Calculated properties

When the reaction OH* + MeSO3H → O3SMe* + H2O (surface group's replacement) on hydroxylated bixbyite Y2O3(111) with 3.1×10¹⁴ cm⁻² bridging OH groups (lateral cell area of 1.94 nm²) is calculated with rev-vdW-DF2//r2SCAN+rVV10 (remark: not checked against measurements; a barrierless path may exist; a higher saddle may lie on the way; a lower path may exist; the product isn't quite the equation's; the saddle covers only a later part of the step; the saddle covers only part of the step; the saddle may be that of another motion), the reverse barrier from the adsorbed products is 0.75 eV.
We ran r2SCAN+rVV10//rev-vdW-DF2 on SiH3SiH2 adsorbed on Ru(10-15) precovered with 5.9 Si per nm² (1.35 nm² cell) (remark: the same calculation in rev-vdW-DF2 missed its lab check on clean surfaces; an adsorbate has partly split) and found that its reaction energy of formation from gaseous SiH4 and gaseous H2 is -4.20 eV.
When the reaction Al(N(CH3)2)2* → Al(N(CH3)2)* + N(CH3)2* on Al-terminated θ-CuAl2(001) precovered with 13.7 O per nm² (lateral cell area: 1.46 nm²) is calculated with harmonic transition-state theory on optB88-vdW//rev-vdW-DF2 (remark: the same calculation in rev-vdW-DF2 missed its lab check on clean surfaces' barriers; the surface itself rearranges; the layer rearranges into a lower form than its reference; the layer has a lower arrangement that the search missed; the saddle has no imaginary mode on a rigid slab; counts from the reactant's rearranged layer; may include a further rebuilding of the surface), the log10(kf/s⁻¹) at 200 °C is 11.6, the log10(kf/s⁻¹) at 300 °C is 11.9 and the log10(kf/s⁻¹) at 400 °C is 12.1.
When the gas-phase dissociation Cu(acac)(C2Me2)⁺ → Cu(acac)⁺ + MeC≡CMe (C2Me2: 2-butyne, acac: acetylacetonato) is calculated with ωB97M-V//ωB97X-D3(BJ) (remark: not checked against measurements; the double hybrid and the other functionals disagree), the reaction energy for dissociation at 0 K is 2.06 eV.
When an As–Ga defect pair (As_Ga–Ga_As) in zinc blende GaAs (charge -1, spin 1/2, about C3v symmetry, nucleus: As with 4 Ga at 2.45 to 2.46 Å, 3.93 Å from the atom with the most spin, mean of 6 alike) is calculated with DD-PBE0 on HSE06 geometries (remark: this charge is never the stable one; the isotropic part lacks core polarization), the Fermi contact hyperfine constant of ⁷⁵As is 71.3 MHz and the ⁷⁵As dipolar hyperfine coupling A_dip (A∥ = A_iso + 2A_dip) is 3.34 MHz.
When the dissociation of adsorbed HCHO into adsorbed CH2 and O on Mo(110) with 2.3 preadsorbed Cp ligands per nm² (lateral cell area: 1.75 nm²) is calculated with rev-vdW-DF2 (remark: this method missed its lab check on clean surfaces' barriers; any barrier to entering the layer is left out), the apparent activation energy relative to the gas-phase reactant is -1.92 eV.
When a Ga atom (bonded to 5 O at 1.87 to 2.05 Å) in amorphous phase of In-Ga-Zn-O with 1:4:1 cation stoichiometry (defect-free, melt-quenched sample 5) is calculated with LAK on r2SCAN geometries (remark: such values missed their lab check; a learned potential made the glass; the sign means little, as η is near 1), the C_Q(⁷¹Ga) is -5.3 MHz.
When molybdenum at the coincidence-lattice interface of iridium (111) with the oxygen-terminated (0001) face of α-quartz SiO2 (areal solute density 1/0.83 nm⁻², commensurate 13:4 surface cells, θ = 13.9°, ε(SiO2) = -0.4%, -0.4%) is calculated with r2SCAN (remark: not checked against measurements; an idealized interface, with no sites tried inside the SiO2; the partner has distorted; the fracture surfaces are metastable; the bare oxygen-rich face may have a lower form), the ΔE_seg (free surface) for a solute moving from a bulk Ir substitutional site onto the Ir fracture surface, negative if bound is -0.42 eV.
We ran r2SCAN+rVV10 on the band of the scissor of SiH2 bonded to Cl and O (one mode per cell) at the reacting site after the step O-SiMe3* + SiH2Cl2 → O-SiH2Cl* + SiMe3Cl (earlier: SiMe3(NMe2) binds at O-H and loses NMe2 as HNMe2) on Q³ α-cristobalite SiO2(101) surface (4.9 SiOH nm⁻²) (A_cell = 1.6 nm²) (remark: not checked against measurements; the product may have lower forms) and found that its infrared intensity I⊥ (per cell, field perpendicular to the surface plane) is 47 km/mol.
We ran r2SCAN on Al3 Sc1 (space group Pm-3m, cubic) (L12 structure, tension along [100] at a constant pressure of 8 GPa, other stresses relaxed, stress and strain taken relative to the hydrostatic state) (remark: past the first instability in r2SCAN) and found that its spacing of the Al-Al neighbours stretched most by the load at 17.5% strain in tension is 3.038 angstrom, its spacing of the Al-Al neighbours stretched most by the load at 20% strain in tension is 3.073 angstrom, its spacing of the Al-Al neighbours stretched most by the load at 22.5% strain in tension is 3.109 angstrom, its spacing of the Al-Al neighbours stretched most by the load at 25% strain in tension is 3.146 angstrom, its spacing of the Al-Al neighbours stretched most by the load at 27.5% strain in tension is 3.181 angstrom and its spacing of the Al-Al neighbours stretched most by the load at 30% strain in tension is 3.218 angstrom.
We ran LAK on r2SCAN geometries on an In atom (bonded to 5 O; 2.77 Å from the defect) at interstitial H (charge +1; as a hydroxyl; nearest metals Ga at 2.2 Å, Ga at 2.5 Å, In at 2.7 Å, In at 2.8 Å and Ga at 2.8 Å) in non-crystalline In-Ga oxide of metal composition In:Ga = 2:1 (remark: such values missed their lab check, which had only other elements; a learned potential made the glass; the sign means little, as η is near 1) and found that its ¹¹⁵In quadrupole coupling C_Q (eQV_zz/h) is -198 MHz.
We ran r2SCAN on a substitutional Hf dopant in Au (space group Fm-3m, cubic) and found that its Bader charge on Hf is 2.00 e, its local magnetic moment on Hf is 0 Bohr magnetons, its V_rel is 2.9 Å^3 and its shortest Hf-Au interatomic distance is 2.89 angstrom.
When the reaction Si-O + H2 → Si-H + H-O of one molecule with one Si-O bond in a-SiO_x with x = 1.5 (simulation cell: Si44O66) (at one 1.65 Å bond picked for a low product, with the attacked Si bonded to 2 O and 2 Si, and the leaving O to 2 Si at an angle of 153° to the bond) is calculated with PBE0-D3(BJ) on r2SCAN+rVV10 geometries (remark: the glass is a bond-switching model), the calculated zone-center band gap of the bare supercell before adding the molecule is 4.65 eV, the calculated band gap Eg of the simulation cell (Γ point, pre-reactive complex) is 4.63 eV, the calculated zone-center band gap of the transition-state supercell is 4.25 eV and the calculated Eg(Γ) of the product cell is 4.70 eV.
We ran r2SCAN on a Zn atom (neighbours O at 1.89, 1.95 and 2.23 Å; nearest metal Zn at 2.74 Å; 4.93 Å from the defect) at an O vacancy holding one H (charge 0; as H on metal; the missing O was bonded to 1 In and 3 Zn; nearest metals Zn at 1.8 Å, Zn at 1.9 Å, In at 2.1 Å, Zn at 2.3 Å and Zn at 3.4 Å) in InGaZnO4 (amorphous, low density, 4.75 g/cm³) (remark: not checked against measurements; a learned potential made the glass; the isotropic part lacks core polarization; this form is never the stable one in HSE06) and found that its Fermi contact term a_iso for ⁶⁷Zn is 173 MHz, its ⁶⁷Zn HFC tensor principal value of least magnitude is 161 MHz, its intermediate-magnitude ⁶⁷Zn A-tensor principal component is 168 MHz and its principal ⁶⁷Zn HFCC (largest in magnitude) is 189 MHz.
When ZnO (wurtzite), Ca content 8.33% of cation sites ((0001)-oriented film at -2% epitaxial strain, biaxial, one Zn44Ca4O48 special quasirandom structure, uniform switching through the hexagonal layered (h-BN-type) phase) is calculated with HSE06 on r2SCAN+rVV10 geometries (remark: not checked against measurements), the ferroelectric switching energy barrier is 334.4 meV per formula unit.
We ran PBEsol on anatase TiO2 co-doped with 3 P and 1 Li on Ti sites per 16 formula units (most stable of the configurations tested, unstressed, P1 space group, axes in the ideal anatase setting with a ≤ b) (remark: the same calculation in PBEsol on the r2SCAN+rVV10 structure missed its lab check) and found that its ion-clamped dielectric constant in the a direction is 5.29, its high-frequency dielectric constant along b is 5.14 and its ε∞ along c is 4.91.
We ran HISS on a near-interface Si dangling bond with three Si back-bonds at HfO2/Si(001) (0.6 Å into the Si from interface 1, the upper (001) face of Si against HfO2, total charge 0, reaction: Si-H + NH3 → Si-NH2 + H2) (remark: one path at one site in one model; the bonds that change differ from those named; not checked against measurements) and found that its relative energy of the initial configuration (zero: neutral passivated defect alone + gaseous NH3) is 1.00 eV, its saddle-point energy measured from the neutral passivated site and a gas-phase NH3 molecule at infinite separation is 1.32 eV and its final-state energy minus the summed energies of the separate neutral passivated site and gas-phase NH3 molecule is 0.76 eV.
We ran PBEsol on Ga migration by the vacancy mechanism in zinc-blende AlAs (space group F-43m) (path: the lowest for long-range travel, on Al's site, paired with a vacancy of Al, charge -3) (remark: a rival form or path lies close; not checked against measurements) and found that its migration volume (positive if pressure raises the barrier) is 0.3 Å^3, its strain derivative of the migration barrier for biaxial strain in the (001) plane (tensile positive), minimum over orientations is -39 meV/%, its highest slope of migration energy vs. tensile biaxial strain in the (001) plane among hop orientations is 75 meV/%, its min. dE_m/dε over orientations (uniaxial stress ∥ [110], tensile ε > 0) is -23 meV/% and its upper limit over orientations of the slope of hopping barrier versus tensile strain, uniaxial loading along [110] is 46 meV/%.
We ran harmonic transition-state theory on RPBE//rev-vdW-DF2 on the reaction SiHBr2* → SiHBr* + Br* on Si-terminated tetragonal WSi2(112) (remark: no saddle, as the path falls straight to the products) and found that its log10(kf/s⁻¹) at 200 °C is 8.6, its log10(kf/s⁻¹) at 300 °C is 9.2 and its log10(kf/s⁻¹) at 400 °C is 9.6.
When an O atom (bonded to 1 In, 1 Ga and 2 Zn; 3.65 Å from the defect) at interstitial H (charge +1; as a hydroxyl; nearest metals Zn at 2.4 Å, In at 2.5 Å, In at 2.6 Å, In at 2.7 Å and In at 3.0 Å) in amorphous phase of In-Ga-Zn-O with 5:1:6 cation stoichiometry is calculated with r2SCAN (remark: such values missed their lab check; a learned potential made the glass; the structure isn't a minimum in HSE06), the ¹⁷O QCC (C_Q) is -1.74 MHz and the asymmetry parameter of the nuclear quadrupole interaction is 0.80.
When the aqueous conversion of [Cu(C4H2O4)(H2O)3]⁻ (tetrahedral, singlet, ligand bound by 1 carboxyl O) to [Cu(C4H2O4)(H2O)2]⁻ (T-shaped, singlet, ligand bound by 1 carboxyl O) (balanced by liquid water; ligand, in any protonation state: maleate) is calculated with ωB97M-V/SMD//B3LYP-D4 with 12 explicit outer waters and a learned potential's vibrations (remark: not checked against measurements; unsure by about 10 kJ/mol), the standard ΔG at 25 °C is 20.0 kJ/mol.
When near-interfacial O_i defect in an a-Al2O3/a-In3GaZn2O8 stack (in a-In3GaZn2O8 7.3 Å from interface 2, nearest neighbours 1 In + 1 O + 1 Zn when q = +2, 2 In + 2 Zn when q = -2) is calculated with HISS (remark: one site in one model; the same calculation in HSE06 missed its lab check), the effective correlation energy U_eff at charge state 0 is 1.01 eV and the effective correlation energy U_eff at charge state -1 is -0.58 eV.
When Co incorporated on the Al sublattice in alpha-Al2O3 (spin-polarized, total moment 2 μB at charge state 0 and 3 μB at charge state -1, not the lowest-energy structure but a metastable one at charge state 0) is calculated with HISS (remark: a lower electronic state was found; this method missed its lab check), the E(1-/0) - E_VBM is 2.92 eV and the E_CBM - E(1-/0) is 6.52 eV.
We ran optB88-vdW//rev-vdW-DF2 on the reaction SiH3SiH2* → SiH3* + SiH2* on Ni-terminated δ-Ni2Si(100) (axes b < a < c) precovered with 13.4 Si per nm² (1.05 nm² cell) (remark: the same calculation in rev-vdW-DF2 missed its lab check on clean surfaces' barriers; the surface itself rearranges) and found that its energy barrier for the surface reaction from the adsorbed initial state is 1.53 eV and its reverse activation barrier from the separately adsorbed products is 1.84 eV.
When Y on Al's site next to a vacancy of N in wurtzite AlN (space group P63mc) (charge +3) is calculated with r2SCAN (remark: such values missed their lab check), the initial-state contribution to the N 1s XPS binding-energy shift from the pristine crystal, averaged over 3 atoms 2.6 Å from the defect centre is 1.04 eV, the initial-state ΔBE(N 1s) vs. defect-free crystal (single atom at r = 2.8 Å from defect center) is 1.92 eV, the initial-state contribution to the N 1s XPS binding-energy shift from the pristine crystal, averaged over 4 atoms 3.2 Å from the defect centre is 1.92 eV, the initial-state contribution to the N 1s XPS binding-energy shift from the pristine crystal, averaged over 2 atoms 3.5 Å from the defect centre is 1.52 eV and the initial-state ΔBE(N 1s) vs. defect-free crystal (single atom at r = 5.0 Å from defect center) is 2.09 eV.
When the gas-phase ligand exchange NbH3Cp2 + AlH3 → NbH4Cp + AlH2Cp is calculated with r2SCAN-D4//ωB97X-D3(BJ) (remark: not checked against measurements), the singlet TS enthalpy at 298 K with respect to the isolated reactants (step 1 of 2) is 58.1 kJ/mol.
When the reaction Si(CH3)3(OC(CH3)(CHC(CH3)(O)))* → Si(CH3)2(OC(CH3)(CHC(CH3)(O)))* + CH3* on Pt(111) is calculated with harmonic transition-state theory on optB88-vdW//rev-vdW-DF2 (remark: the same calculation in rev-vdW-DF2 missed its lab check on barriers), the log10(kf/s⁻¹) at 200 °C is -1.1, the log10(kf/s⁻¹) at 300 °C is 1.0, the log10(kf/s⁻¹) at 400 °C is 2.5, the log10 of the backward rate constant in site⁻¹ s⁻¹ at 300 °C and unit coverages is -7.8 and the log10 of the probability of reaction per surface impingement from the gas at 300 °C is -2.6.
When a Ti–H defect pair (Ti_Hf–H_i) in monoclinic HfO2 (space group P21/c, monoclinic) (spin-polarized, total moment 1 μB at charge state 0 and 0 μB at charge state -1, not the lowest-energy structure but a metastable one at charge state 0) is calculated with r2SCAN + one-dimensional multiphonon theory with HSE06 coupling (remark: one charge is never the lowest (negative U); one vibration describes it poorly; the host also self-traps holes; other routes probably dominate; such values missed their lab check badly, and real capture can be far faster), the direct multiphonon hole capture cross-section at 300 K, charge state -1 is 8.5e-16 cm².
When a single Cr adatom at an A step (with a square microfacet) of Cu(111) is calculated with transition-state theory on r2SCAN+rVV10 (remark: this method missed its lab check on barriers; the prefactor is assumed, and may be tenfold off), the step-edge exchange rate per path for adatom descent at 25 °C is 890 s⁻¹, the step-edge exchange rate per path for adatom descent at 100 °C is 61000 s⁻¹, the step-edge exchange rate per path for adatom descent at 250 °C is 7.6e+06 s⁻¹ and the step-edge exchange rate per path for adatom descent at 400 °C is 1.1e+08 s⁻¹.
We ran TASK on an O vacancy near the interface of a-SiO2 on ML MoS2 (3.5 Å deep in the a-SiO2 layer measured from interface 2, bonded to 2 Si) (remark: one site in one model; includes a wider rearrangement of the stack; not converged with the cell's size; the same calculation in HSE06 missed its lab check) and found that its Et − EV (+2/0, ML MoS2) is 0.21 eV.
When Li incorporated on the B sublattice in cubic BN is calculated with DD-RSH-CAM, the PL band width W(300 K) for electron capture by the -1 state is 0.69 eV.
When gaseous AsHBr (name: bromohydridoarsenic) is calculated with binary-encounter-Bethe (BEB) theory on G0W0 levels//ωB97X-D3(BJ) (remark: not checked against measurements), the Maxwellian electron-impact ionization rate coefficient at Te = 2 eV is 4.1e-16 m³/s, the Maxwellian electron-impact ionization rate coefficient at Te = 3 eV is 3e-15 m³/s, the Maxwellian electron-impact ionization rate coefficient at Te = 5 eV is 1.7e-14 m³/s and the Maxwellian electron-impact ionization rate coefficient at Te = 10 eV is 7.8e-14 m³/s.